Calculated properties

Task: estimate the r²SCAN+rVV10 result for t-phase Hf0.5Zr0.5O2 (P42/nmc) with 6.25% Sr (cation-site basis) and 3.12% compensating O vacancies (O-site basis) (in-plane cell vectors of the polar phase's (001) plane scaled by 0% biaxial strain, own orientation of lowest energy, one special quasi-random Hf15Zr15Sr2O62 cell) (remark: the tetragonal cell is distorted, and is tetragonal only on average).
Answer: volumetric mass density 7.965 g/cc and effective polar phonon wavenumber 251 cm⁻¹

Task: estimate the r²SCAN+rVV10 result for Er-doped monoclinic HfO2 (P21/c) with Er on 12.5% of cation sites and charge-compensating vacancies on 3.12% of O sites (no applied stress, one SQS realization with cell contents Hf28Er4O62).
Answer: volumetric mass density 9.902 g/cc and effective polar phonon wavenumber 336 cm⁻¹

Q: What does r²SCAN+rVV10 give for the P42/nmc tetragonal modification of ZrO2 (epitaxially strained to the (001) plane of the polar phase at -2% biaxial strain, in its own lowest-energy orientation)?
A: The volumetric mass density is 6.239 g/cc and the effective polar phonon wavenumber is 243 cm⁻¹.

Q: What does r²SCAN+rVV10 give for Sr-doped monoclinic ZrO2 (P21/c) with Sr on 3.12% of cation sites and charge-compensating vacancies on 1.56% of O sites (in-plane cell vectors of the polar phase's (001) plane scaled by 0% biaxial strain, own orientation of lowest energy, one special quasi-random Zr31SrO63 cell)?
A: The volumetric mass density is 5.817 g/cc and the effective polar phonon wavenumber is 343 cm⁻¹.

Q: What does r²SCAN+rVV10 give for wurtzite ZnO with 8.33% Be on the cation sublattice ((0001) film, +1% epitaxial strain, one Zn44Be4O48 SQS supercell)?
A: The volumetric mass density is 5.628 g/cc, the effective polar phonon frequency normal to the c axis is 414 cm⁻¹ and the effective polar phonon frequency along the c axis is 388 cm⁻¹.

Task: estimate the r²SCAN+rVV10 result for t-phase ZrO2 (P42/nmc) with 3.12% Co (cation-site basis) and 1.56% compensating O vacancies (O-site basis) (no applied stress, one SQS realization with cell contents Zr31CoO63).
Answer: volumetric mass density 6.040 g/cc and effective polar phonon wavenumber 209 cm⁻¹

Q: What does r²SCAN+rVV10 give for t-phase ZrO2 (P42/nmc) with 12.5% La (cation-site basis) and 3.12% compensating O vacancies (O-site basis) (in-plane cell vectors of the polar phase's (111) plane scaled by +2% biaxial strain, own orientation of lowest energy, one special quasi-random Zr28La4O62 cell) (remark: the tetragonal cell is distorted, and is tetragonal only on average)?
A: The volumetric mass density is 5.973 g/cc and the effective polar phonon wavenumber is 238 cm⁻¹.

Task: estimate the RPBE on rescaled r²SCAN cells result for amorphous-phase Ti47N33O20 (non-spin-polarized) (remark: not checked against measurements; a learned potential made the glass).
Answer: mass density (ρ_m) 4.50 g/cc